DFT results

compound & space group & system & method & remark & result \\
\hline
tetragonal LaFe$_2$P$_2$ & #139 & (101)-oriented surface, 3.6 Å thick layer & PET-OMat-S (machine-learned potential) & - & E$_{surf}$ 1.5 J/m^2 \\
hexagonal TiCrP & #189 & (10-10)-oriented surface, 22.2 Å thick layer & DFT (LDA) & doubtful: it includes the strain energy of another functional's geometry & E$_{surf}$ 3.1 J/m^2 \\
orthorhombic Hf$_3$TiO$_8$ & #71 & (010)-oriented surface, 10.1 Å thick layer & DFT-PBEsol & - & E$_{surf}$ 1.2 J/m^2 \\
indium(III) arsenide & - & film with its surfaces parallel to the (110) planes, thickness ≈ 9 Å, Sb substituted for the outermost As & WC & - & CBM depth below vacuum 3.7 eV \\
VW2Si6 & Immm & (001) surface, 9.5 Å film & DFT-PBEsol & - & E$_{surf}$ 3.0 J/m^2 \\
hexagonal WMoN$_2$ & #194 & neutral antisite Mo on the W sublattice (MoW), 32-atom supercell, +0.75% in-plane biaxial strain, (0001)-oriented in the ordered crystal's frame & SCAN & - & density of states within about 0.4 eV of the Fermi energy 0.389 states/eV per atom \\
orthorhombic Pd$_2$Pt$_4$Ge$_3$ & #38 & - & PET-OMat-S (machine-learned potential) & - & elastic-constant Debye temperature T$_D$ 204.4 K \\
trigonal Ga$_2$AlAs$_3$ & #156 & (11-20)-oriented surface, 6.1 Å thick layer & PET-MAD-S 1.6 (machine-learned potential) & - & E$_{surf}$ 0.8 J/m^2 \\